First-principles data

Q: What does rev-vdW-DF2 give for CH₃NCH₂* on the Si-terminated hexagonal MoSi₂(101̄1) surface?
A: The adsorption zero-point energy difference, adsorbed minus free state is 0.08 eV, the Bader charge on the adsorbate (net) is -1.27 e, the work function shift on adsorption at 1 adsorbate per 1.07 nm² is -0.58 eV and the highest harmonic vibrational frequency of the adsorbate is 3026 1/cm.

Q: What does rev-vdW-DF2 give for C2H4 adsorbed on N/Ti-terminated TiN(100)?
A: The adsorption zero-point energy difference, adsorbed minus free state is 0.04 eV, the Bader charge on the adsorbate (net) is -0.07 e, the work function shift on adsorption at 1 adsorbate per 1.07 nm² is -0.12 eV and the highest harmonic vibrational frequency of the adsorbate is 3140 1/cm.

Q: What does rev-vdW-DF2 give for CoCp(CO)2 adsorbed on Si-terminated CoSi2(111)?
A: The adsorption zero-point energy difference, adsorbed minus free state is 0.01 eV, the Bader charge on the adsorbate (net) is -0.21 e, the work function shift on adsorption at 1 adsorbate per 1.49 nm² is -0.77 eV and the highest harmonic vibrational frequency of the adsorbate is 3161 1/cm.

Q: What does rev-vdW-DF2 give for BH₂OH adsorbed on the Mo (321) facet?
A: The adsorption zero-point energy difference, adsorbed minus free state is -0.02 eV, the Bader charge on the adsorbate (net) is -0.84 e, the work function shift on adsorption at 1 adsorbate per 1.11 nm² is -0.44 eV and the highest harmonic vibrational frequency of the adsorbate is 3526 1/cm.

Q: What does rev-vdW-DF2 give for Si₂H₆ adsorbed on the Cu (111) facet (remark: an adsorbate has partly split)?
A: The adsorption zero-point energy difference, adsorbed minus free state is -0.03 eV, the Bader charge on the adsorbate (net) is 0.01 e, the work function shift on adsorption at 1 adsorbate per 0.9 nm² is -0.25 eV and the highest harmonic vibrational frequency of the adsorbate is 2114 1/cm.

Q: What does rev-vdW-DF2 give for AlCl₂I adsorbed on Al-terminated γ-TiAl(110) (remark: some starts fell apart, so it may be short-lived)?
A: The adsorption zero-point energy difference, adsorbed minus free state is 0.01 eV, the Bader charge on the adsorbate (net) is -1.31 e, the work function shift on adsorption at 1 adsorbate per 1.37 nm² is 0.42 eV and the highest harmonic vibrational frequency of the adsorbate is 336 1/cm.

Q: What does rev-vdW-DF2 give for Rh(CH2CHCH2)3 adsorbed on Rh(111)?
A: The adsorption zero-point energy difference, adsorbed minus free state is -0.03 eV, the Bader charge on the adsorbate (net) is 0.27 e, the work function shift on adsorption at 1 adsorbate per 1.57 nm² is -1.58 eV and the highest harmonic vibrational frequency of the adsorbate is 3129 1/cm.

Task: estimate the rev-vdW-DF2 result for NO adsorbed on the W (110) facet (remark: some starts fell apart, so it may be short-lived).
Answer: adsorption zero-point energy difference, adsorbed minus free state 0.05 eV, Bader charge on the adsorbate (net) -1.40 e, work function shift on adsorption at 1 adsorbate per 1.14 nm² 0.19 eV and highest harmonic vibrational frequency of the adsorbate 781 1/cm